Computed values

Compound & Space group & System & Theory & V/N [Å³/atom] \\
\hline
hexagonal Nb$_4$ZnC$_2$As & P-6m2, No. 187 & biaxially strained by -0.75% in the (0001) plane & MACE-MPA-0 (machine-learned potential) & 14.7 \\